Computed values

[r²SCAN + SOC] ordered Hg0.4Cd0.4Zn0.2Se [I-4m2, #119] (remark: The undoped crystal's own electrons and holes change the coefficient by 10 μV/K or more up to 10¹⁹ per cm³ at 600 K and up to 10²⁰ at 900 K, and the second set's often at heavier doping and lower temperature too. Those values, of which some even have their sign reversed, hang on the gap, and on giving electrons and holes the same relaxation time. r2SCAN usually makes a gap too narrow. HSE06 gives these bands a gap of 0.68 eV): electrical conductivity per relaxation time σ/τ of the undoped material at room temperature = 0.010 ×10¹⁸ per Ω m s, electrical conductivity per relaxation time σ/τ of the undoped material at 600 K = 0.28 ×10¹⁸ per Ω m s, electrical conductivity per relaxation time σ/τ of the undoped material at 900 K = 0.98 ×10¹⁸ per Ω m s
[r²SCAN + SOC] AgCuGa2Te2Se2 [C2] (remark: The undoped crystal's own electrons and holes change the coefficient by 10 μV/K or more up to 10¹⁸ per cm³ at 600 K and up to 10¹⁹ at 900 K, and the second set's often at heavier doping and lower temperature too. Those values, of which some even have their sign reversed, hang on the gap, and on giving electrons and holes the same relaxation time. r2SCAN usually makes a gap too narrow. HSE06 gives these bands a gap of 1.07 eV): lowest principal conductivity over scattering time at room temperature without doping = 4.3e-05 ×10¹⁸ per Ω m s, lowest principal conductivity over scattering time at 600 K without doping = 0.019 ×10¹⁸ per Ω m s, lowest principal conductivity over scattering time at 900 K without doping = 0.19 ×10¹⁸ per Ω m s